initially clean AlN(10-10) with 2.2 adsorbed HF molecules per nm², 0.93 nm² cell by r2SCAN+rVV10 (remark: from a provisional projection) → mean ICOHP in the starting surface of the nitrogen–aluminum back bonds that remain intact, surface N subsequently bonded to 1 added H -6.81 eV, mean ICOHP per intact N–Al back bond in the modified surface, surface N carrying 1 added H -5.53 eV
aqueous Si–N cleavage of the Si(NH2)3-NH2 cluster model of SiN_x with water as the reactant and H3PO4 as the promoter, 3 further explicit waters, etchant at 1 mol/L, associative path by r2SCAN-D4/SMD//B3LYP-D4 (remark: this method missed its lab check) → G(TS4) − G(separated reactants) for Si-N cleavage at 25 °C -51.1 kJ mol⁻¹, Gibbs free energy change from the separated reactants to the product complex at 25 °C -146.6 kJ mol⁻¹
γ-MoNi3, with the a axis shorter than b by RPBE (remark: not checked against measurements) → a-axis ρ₀λ figure of merit in the constant-mean-free-path approximation 21.0 ×10⁻¹⁶ Ω m², (ρ₀λ)_b, constant mean free path 4.98 ×10⁻¹⁶ Ω m², ρλ along the c axis at constant λ 29.4 ×10⁻¹⁶ Ω m², ρλ averaged over directions at constant λ 10.6 ×10⁻¹⁶ Ω m²
the aqueous oxidation of the Si-Si bond of SiH-Si at a corner of a ten-atom cage cut from silicon and capped with H, as on a (111) face (a cluster model of silicon) by H2O2, 3 further explicit waters, etchant at 1 mol/L, one-step oxidation by ωB97M-V/SMD//B3LYP-D4 (remark: this method missed its lab check; the change with temperature is unreliable) → ΔG‡ at 80 °C (maximum rise in G from the reactants or any prior minimum) 131.9 kJ mol⁻¹, log10 of the pseudo-first-order Eyring rate constant per bond in s⁻¹ at 80 °C and 1 mol/L etchant -6.6
α-cristobalite SiO2(101) with 2.4 OSiMe3 and 2.4 OH per nm², etch step (*O)Si(CH3)3 + HCl(g) → *OH + SiCl(CH3)3(g) (HCl breaking the last Si-O back bond), 1.63 nm² cell by RPBE//r2SCAN+rVV10 (remark: r2SCAN+rVV10 missed its lab check on barriers) → intrinsic activation energy (relative to the adsorbed reactant) 1.84 eV, apparent activation barrier relative to the separated reactants 1.86 eV, activation energy of the reverse reaction, measured from the adsorbed products 2.76 eV
the gas-phase dissociative electron attachment e⁻ + Hhfac → CF3C(OH)CHCO⁻ (rearranged) + CF3, parent molecule: hexafluoroacetylacetone (enol) by r2SCAN-D4//ωB97X-D3(BJ) (remark: not checked against measurements) → minimum energy thermochemically required for the reaction at 0 K 0.01 eV
M-phase (P21/c) ZrO2 (110) film with 8 layers of metal ions and vacuum on both sides, at -3% biaxial strain, bare by r2SCAN on r2SCAN+rVV10 geometries (remark: not checked against measurements) → surface formation energy (mean of both faces, relative to the equally strained crystal) 1.66 J m⁻², energy relative to the unstrained bulk monoclinic (P21/c) phase 549.3 meV per cation, energy of the equally strained parent crystal relative to the unstrained bulk monoclinic (P21/c) phase 80.1 meV per cation, abs(E_vac(top face) − E_vac(bottom face)) 0.00 eV
stepped (0001) surface of 4H-SiC (bilayer step height), all other surface sites capped by H, reaction SiF4(g) → SiF3* + F* (dissociative adsorption; SiF3 goes to the C atom and F to the Si atom) at an atom of a step's edge and a top atom bonded to it (bare C and bare Si), 2.62 nm² cell by ωB97M-V//r2SCAN+rVV10 (remark: not checked against measurements) → precursor-state adsorption energy before reaction (negative = bound) -0.41 eV, reaction energy from separated reactants to product -2.76 eV